Computed values

DFT-r2SCAN predicts that Nb substituting for Ge in Mn2CoGe in F-43m (1 in 8) has a DOS near EF (about ±0.4 eV) of 0.540 states/eV per atom, a spin polarisation near the Fermi level of -34.54 %, a net spin magnetization integrated over the cell of 66.49 μB and a max. atomic spin moment ms of 3.786 μB.
GFN1-xTB (tight binding) gives Nb18SeS17 in R3m (remark: doubtful: it relaxed to a cell whose proportions differ from the given one's by over 8%) a DOS near EF (about ±0.4 eV) of 1.501 states/eV per atom.
DFT-PBEsol gives TaTiMn4Al2 in P4/mmm a DOS near EF (about ±0.4 eV) of 0.740 states/eV per atom, a spin polarisation near the Fermi level of -76.60 %, a max. atomic spin moment ms of 1.436 μB, an E_MAE (easy axis > 0) of -0.072 meV/atom, a magnetocrystalline anisotropy energy per unit volume (positive values favor an easy axis) of -0.903 MJ/m³ and an orbital part of the moment on the most strongly magnetic element of 0.018 μB.
DFT-HSE06 predicts that a Bi-on-Sb substitution (BiSb) (9-fold site) in Ti2SiSb3 in P-4m2 (1 in 12) has a DOS near EF (about ±0.4 eV) of 0.319 states/eV per atom.
DFT-r2SCAN predicts that Ti substituting for Sc in Heusler ScPd2Sn in Fm-3m (1 in 8) has a DOS near EF (about ±0.4 eV) of 0.454 states/eV per atom.
DFT-PBEsol gives a neutral In-on-Ir antisite (4-fold site) in SrIr2In2 in P4/nmm (30-atom cell) a DOS near EF (about ±0.4 eV) of 0.472 states/eV per atom.
DFT-HSE06 predicts that a Ga-on-Pt substitution (GaPt) (next to 3 Cu and 9 Pt) in Pt6Pd2Cu in P-6m2 (4.17% Ga) (remark: doubtful) has a DOS near EF (about ±0.4 eV) of 0.763 states/eV per atom.
r2SCAN+SOC predicts that Cu substituting for Au in Zr2PdAu in P4/mmm (1 in 8) has a DOS near EF (about ±0.4 eV) of 0.966 states/eV per atom.
r2SCAN+SOC predicts that a neutral C vacancy (site 7 of 8) in Hf5Ti3C8 in P1 (48-atom cell) has a DOS near EF (about ±0.4 eV) of 0.168 states/eV per atom.
DFT-HSE06 gives a Co-on-Mn substitution (CoMn) (14-fold site) in TiMn3Ir2Al2 in P-4m2 (1 in 12) a DOS near EF (about ±0.4 eV) of 0.345 states/eV per atom, a spin polarisation near the Fermi level of -2.05 %, a net spin magnetization integrated over the cell of 45.03 μB and a max. atomic spin moment ms of 4.049 μB.
r2SCAN+SOC predicts that a Ga-on-Zn substitution (GaZn) in Zr3Pd3Zn2Al in Cm (1 in 12) has a DOS near EF (about ±0.4 eV) of 0.606 states/eV per atom.
SOGGA gives Mg2Y3In in P-3m1 a DOS near EF (about ±0.4 eV) of 0.873 states/eV per atom.
DFT-r2SCAN gives Co5Ni3 in Cmmm (remark: doubtful) a DOS near EF (about ±0.4 eV) of 0.893 states/eV per atom.
r2SCAN+rVV10 predicts that a Nb-on-Re substitution (NbRe) in Li2ReO3 in R-3c (1 in 8) has a DOS near EF (about ±0.4 eV) of 0.133 states/eV per atom, a spin polarisation near the Fermi level of -55.02 %, a net spin magnetization integrated over the cell of 20 μB and a max. atomic spin moment ms of 1.756 μB.
WC predicts that Sn substituting for Al in V2Ir3Al in P4/mmm (1 in 4) has a DOS near EF (about ±0.4 eV) of 0.799 states/eV per atom.
DFT-HSE06 gives a La-on-Y substitution (LaY) in Ba2YPdO6 in Fm-3m (1 in 4) a DOS near EF (about ±0.4 eV) of 0.728 states/eV per atom.